Calculated properties

compound  symmetry  case  method  remark  change in relaxed cleavage energy per sulfur atom (energy of segregation from the crystal to the cleaved surface, negative means embrittlement) [eV]  relaxed (W_sep − W_sep,pure)/W_sep,pure [%]
Rh  Fm-3m, no. 225  cleavage along a (111) plane doped with S at Rh sites, sulfur sheet concentration 4.0/nm², equivalent to 1 in every 4 primitive planar cells, neutral supercell, split at an interlayer distance of 2.19 Å  r²SCAN+rVV10 on r²SCAN geometries  the same calculation in r2SCAN missed its lab check; r2SCAN probably overstates the clean faces' magnetism  -1.75  -21.1